Computed values

Compound & Space group & Theory & Modulus of rigidity [GPa] & Young's modulus E [GPa] \\
\hline
alpha-SnO & P4/nmm & r2SCAN+rVV10 & 29.8 & 73.6 \\
Li8Mn3Sn4O15 & C2/m & r2SCAN+U & 56 & 143 \\
Y₄Zr₄O₅N₄I₆ & Immm, orthorhombic & r2SCAN+rVV10 & 27 & 66 \\
CoPd₃S & R-3c, rhombohedral & r2SCAN meta-GGA & 43 & 116 \\